First-principles data

Calculations on an In atom (with a share of the trapped electrons; neighbours O at 2.09, 2.23, 2.38 and 2.40 Å; nearest metal Zn at 2.65 Å; 1.89 Å from the defect) at an O vacancy (charge 0; the missing O was bonded to 1 In, 1 Ga and 2 Zn; nearest metals In at 1.9 Å, Zn at 2.0 Å, Zn at 2.2 Å, Ga at 2.3 Å and Zn at 3.6 Å) in underdense amorphous InGaZnO₄ of density 5.53 g/cm³ with r2SCAN (remark: such values missed their lab check, which had only other elements; a learned potential made the glass) yield a quadrupole coupling constant C_Q of ¹¹⁵In of -350 MHz and an EFG tensor asymmetry of 0.50.
Calculations on an In atom (bonded to 6 O; 3.52 Å from the defect) at interstitial H (charge -1; as a hydroxyl; nearest metals Zn at 2.4 Å, Ga at 2.5 Å, Zn at 3.0 Å, In at 3.2 Å and Ga at 3.3 Å) in amorphous indium gallium zinc oxide with an atomic ratio of In:Ga:Zn = 4:2:3 with HSE06 on r²SCAN geometries (remark: such values missed their lab check, which had only other elements; a learned potential made the glass; it may ionize in a larger cell; metals trap two of the electrons, and in HSE06 such forms are almost never as stable as charge +1; includes a lasting rearrangement of the glass) yield a quadrupole coupling constant C_Q of ¹¹⁵In of -361 MHz.
With r2SCAN, we obtain for an In atom (bonded to 5 O; to 6 O without the defect; 3.84 Å from the defect) at an O vacancy holding one H (charge -1; as H on metal; the missing O was bonded to 2 In and 2 Ga; nearest metals Ga at 1.8 Å, Ga at 2.2 Å, In at 2.3 Å, In at 2.3 Å and Ga at 3.4 Å) in amorphous indium gallium zinc oxide with an atomic ratio of In:Ga:Zn = 4:1:1 (remark: such values missed their lab check, which had only other elements; a learned potential made the glass; the structure isn't a minimum in HSE06; it may ionize in a larger cell; metals trap two of the electrons, and in HSE06 such forms are almost never as stable as charge +1) a quadrupole coupling constant C_Q of ¹¹⁵In of -232 MHz and an EFG tensor asymmetry of 0.33.
Calculations on an In atom (bonded to 4 O and 1 H; to 5 O without the defect; 1.93 Å from the defect) at interstitial H (charge -1; as H on metal; nearest metals In at 1.9 Å, In at 1.9 Å, In at 2.9 Å, Zn at 3.3 Å and Ga at 3.4 Å) in amorphous indium gallium zinc oxide with an atomic ratio of In:Ga:Zn = 2:1:1 with LAK on r²SCAN geometries (remark: such values missed their lab check, which had only other elements; a learned potential made the glass; usually not the lowest form at this charge) yield a quadrupole coupling constant C_Q of ¹¹⁵In of 219 MHz.